Computed values

Formula & System & Theory & Remark & Energy of the quintet relative to the triplet [kJ/mol] & ΔE(BS singlet − triplet) [kJ/mol] \\
\hline
gaseous CrCp2 & - & PBE0-D3(BJ) & a ground state's spin is unsure & 21.1 & 43.0 \\
gaseous TaMe & - & PBE0-D3(BJ) & - & 3.3 & 22.7 \\
gaseous IrF5 & - & ωB97M-V//PBE0-D3(BJ) & - & 28.1 & 27.1 \\
gaseous TaF & - & PBE0-D3(BJ) & spin-orbit coupling is treated only roughly & 23.6 & 28.1 \\
gaseous TaBr & - & ωB97M-V//PBE0-D3(BJ) & spin-orbit coupling is treated only roughly; a ground state's spin is unsure & 17.0 & 31.6 \\
gaseous CoCl & - & ωB97M(2)//PBE0-D3(BJ) & - & 61.0 & 71.0 \\
gaseous TaEt & - & r²SCAN-D4//PBE0-D3(BJ) & - & 7.3 & 11.2 \\
gaseous TaCl & - & ωB97M-V//PBE0-D3(BJ) & spin-orbit coupling is treated only roughly; a ground state's spin is unsure; the program warned about an electronic state & 23.8 & 32.2 \\
gaseous Co(dmap)3 & dmap: 1-dimethylamino-2-propoxo & ωB97M(2)//PBE0-D3(BJ) & a ground state's spin is unsure & 41.9 & 14.6 \\